## Ti3NbIn2 (P4/mmm)
DFT-r2SCAN results
bare intraband plasma frequency ħω_p: 3.16 eV
lowest bare plasma energy over all polarisations: 1.22 eV
position of the lowest plasmon resonance: 14.38 eV
αs (opaque sample): 45 %
VLT (10 nm film): 22 %
bandwidth of hyperbolic dispersion: 0.04 eV

## C15 ZrCo2
DFT-r2SCAN results
bare intraband plasma frequency ħω_p: 3.24 eV
position of the lowest plasmon resonance: 16.22 eV
plasmonic quality factor −ε1/ε2 at 633 nm: 0.07
αs (opaque sample): 38 %
VLT (10 nm film): 15 %
mean interband ε″ (800–2500 nm): 50

## RuPt2Al4 (R-3m)
DFT-r2SCAN results
bare intraband plasma frequency ħω_p: 4.89 eV
lowest bare plasma energy over all polarisations: 3.13 eV
position of the lowest plasmon resonance: 20.47 eV
αs (opaque sample): 47 %
VLT (10 nm film): 26 %
bandwidth of hyperbolic dispersion: 0.00 eV

## Y7S8 (Fm-3m)
DFT-r2SCAN results
bare intraband plasma frequency ħω_p: 4.48 eV
position of the lowest plasmon resonance: 2.38 eV
width of the transparency window above the plasmon: 1.24 eV
plasmonic quality factor −ε1/ε2 at 633 nm: 2.2
αs (opaque sample): 37 %
VLT (10 nm film): 87 %

## AuSb2As (Pmm2)
DFT-r2SCAN results
bare intraband plasma frequency ħω_p: 6.98 eV
lowest bare plasma energy over all polarisations: 6.22 eV
position of the lowest plasmon resonance: 15.93 eV
plasmonic quality factor −ε1/ε2 at 633 nm: 0.48
αs (opaque sample): 23 %
VLT (10 nm film): 11 %

## UMnAl2 (Cmcm)
DFT-r2SCAN results
bare intraband plasma frequency ħω_p: 2.52 eV
lowest bare plasma energy over all polarisations: 2.08 eV
position of the lowest plasmon resonance: 15.54 eV
αs (opaque sample): 48 %
VLT (10 nm film): 20 %
bandwidth of hyperbolic dispersion: 0.00 eV

## HfRu4Zn2Ge (P4/mmm)
DFT-r2SCAN results
bare intraband plasma frequency ħω_p: 4.78 eV
lowest bare plasma energy over all polarisations: 4.38 eV
position of the lowest plasmon resonance: 19.02 eV
αs (opaque sample): 43 %
VLT (10 nm film): 33 %
bandwidth of hyperbolic dispersion: 0.00 eV

## FeNi2Al4 (R-3m)
DFT-r2SCAN results
bare intraband plasma frequency ħω_p: 3.17 eV
position of the lowest plasmon resonance: 17.87 eV
plasmonic quality factor −ε1/ε2 at 633 nm: 0.19
αs (opaque sample): 45 %
VLT (10 nm film): 30 %
mean interband ε″ (800–2500 nm): 36